## HfO2/SiO2 (both amorphous) between (001)-oriented TiN electrodes with O added at an areal density of 1.7 nm⁻², interstitial H (4.0 Å into the amorphous HfO2 from the electrode's outer plane; nearest its centre are H at 0.0 Å, Hf at 1.9 Å and Hf at 1.9 Å) in a stack
PBEsol on r2SCAN geometries results
remark: atoms' shifts narrowly missed their lab check; one small model of the interface; the stack has a lower, rebuilt form; includes a wider rearrangement of the stack
initial-state ΔBE(O 1s) due to the defect (single atom, lower ΔBE of 2 site types 3.4 Å from defect center): -0.20 eV
defect-induced O 1s XPS binding energy shift in the initial-state approximation for the one atom of the higher-valued of 2 types located 3.4 Å from the center of the defect: -0.04 eV
initial-state contribution to the defect-induced O 1s binding-energy shift of an atom 3.5 Å from the defect's center: -0.13 eV
initial-state contribution to the defect-induced Hf 4f binding-energy shift of an atom 3.5 Å from the defect's center: 0.06 eV

## SiO2 on Si0.75Ge0.25(001) strained to Si, interstitial H (charge 0; spin moment 1 μB; 0.6 Å into the amorphous SiO2 from the interface; nearest its centre are H at 0.0 Å, Si at 1.5 Å and O at 2.5 Å) in a stack
PBEsol on HSE06 geometries results
remark: atoms' shifts narrowly missed their lab check; one small model of the interface; the alloy is an ordered stand-in; includes a wider rearrangement of the stack
initial-state contribution to the defect-induced O 1s binding-energy shift of an atom 3.1 Å from the defect's center: 0.10 eV
initial-state contribution to the defect-induced Si 2p binding-energy shift of an atom 3.1 Å from the defect's center: -0.16 eV
defect-induced ΔE_B(Si 2p) (initial state, one atom 3.2 Å from the defect center, 3rd highest of 3 distinct values there): -0.01 eV
change in Si 2p binding energy on introducing the defect (initial-state model, single-atom value, 2nd highest among 3 kinds of site 3.2 Å from the defect centre): 0.07 eV
initial-state Si 2p binding-energy shift caused by the defect (mean over 2 atoms 3.2 Å from the defect's centre, the highest in value of 3 sorts there): 0.43 eV
initial-state contribution to the defect-induced O 1s binding-energy shift of an atom 3.5 Å from the defect's center: 0.03 eV

## amorphous Al2O3 on (-201) β-Ga2O3, O vacancy with added 2 H (charge +2; 0.6 Å into the amorphous Al2O3 from the interface; nearest its centre are H at 0.8 Å, H at 1.5 Å and Al at 2.1 Å) in a stack
PBEsol on HSE06 geometries results
remark: atoms' shifts narrowly missed their lab check; one small model of the interface; the glass has partly ordered; atoms move off their sites
initial-state contribution to the defect-induced O 1s binding-energy shift of an atom 3.3 Å from the defect's center: 0.84 eV
initial-state contribution to the defect-induced O 1s binding-energy shift of an atom 3.4 Å from the defect's center: 0.44 eV
initial-state contribution to the defect-induced O 1s binding-energy shift of an atom 3.5 Å from the defect's center: 0.74 eV
initial-state contribution to the defect-induced O 1s binding-energy shift of an atom 3.6 Å from the defect's center: 0.61 eV
initial-state contribution to the defect-induced Ga 2p binding-energy shift of an atom 3.8 Å from the defect's center: 0.43 eV
initial-state contribution to the defect-induced Ga 2p binding-energy shift of an atom 3.9 Å from the defect's center: 0.52 eV

## a-HfO2 on a-In2O3, O vacancy with added F (charge +1; 2.3 Å into the amorphous HfO2 from the interface; nearest its centre are F at 0.0 Å, In at 2.2 Å and Hf at 2.3 Å) in a stack
PBEsol on HSE06 geometries results
remark: atoms' shifts narrowly missed their lab check; one small model of the interface
defect-induced O 1s XPS binding energy shift in the initial-state approximation for the one atom of the higher-valued of 2 types located 3.8 Å from the center of the defect: 0.18 eV